Computed values

formula; space group; method; CIE 1976 lightness; CIELAB a* (+ red, − green); CIE 1976 b* coordinate; C*ab
CaYCo4P4; P4/mmm; r²SCAN; 73; 0.00; 5; 5
SrCuSi; P63/mmc; r²SCAN; 85; -4; 6; 7
Sc6RhCu5; Cmmm; r²SCAN; 69; 8; 12; 15
Ba5Ga5Sb; P-6m2; r²SCAN; 75; 2; 0.00; 2
VRh; P4/mmm; r²SCAN; 86; -1; 2; 2
CaRh4Si3; P4/mmm; r²SCAN; 79; -4; 7; 8
LaSc2Ga3; P4/mmm; r²SCAN; 81; 2; 2; 3
Ba3Au3P2; Cmcm; r²SCAN+rVV10; 72; -2; 5; 5
AgAu6Ga2; Amm2; r²SCAN; 88; -1; 6; 6
La2MgAu4Al3; P-4m2; r²SCAN; 80; -2; 7; 8
EuZn2Ge2; I4/mmm; r²SCAN; 77; 2; -2; 3
MgCu2Ge; Cmcm; r²SCAN; 82; -1; 10; 10
Sr2ZnGe2Si; P63/mmc; r²SCAN; 76; 1; 4; 4
CaRhAs2; Cmcm; r²SCAN; 73; 1; 4; 4
La3Rh8Bi; R3m; r²SCAN; 80; 2; 2; 3
Sr2Pt4CuAs3; P-4m2; r²SCAN; 74; -1; 1; 1
LaYIn6; P-6m2; r²SCAN; 87; 0.00; 7; 7
La3Pd2In3; C2/m; r²SCAN; 80; -1; 10; 10
La3Ru2Sn2; Immm; r²SCAN; 73; 2; -3; 4
ScRh2; Fd-3m; r²SCAN; 88; -3; 0.00; 3
CoPd; P4/mmm; r²SCAN; 85; 0.00; 4; 4
LaVSi3; P63/mmc; r²SCAN; 78; -1; 0.00; 1
NiCu; I41/amd; r²SCAN; 84; 2; 3; 4
MgAg3Al2; P4/mmm; r²SCAN; 87; 2; -3; 4
Y2NiZn7; P-4m2; r²SCAN; 83; 1; 14; 14
Sc5Cu2Sb; I4/mcm; r²SCAN; 72; 1; 11; 11
Zr4MnZn3; P4/mmm; r²SCAN; 77; 1; 1; 1
Ag7Au; Fm-3m; r²SCAN; 98; -5; 11; 12
NbFeNiRh; Pmmm; r²SCAN; 84; 2; -1; 2
PtTi3Te6; R-3; r²SCAN; 71; -1; 1; 2
ScMgZrAg; P4mm; r²SCAN; 82; 3; -1; 3
Ni3InSnS2; R-3m; r²SCAN; 72; 1; 6; 6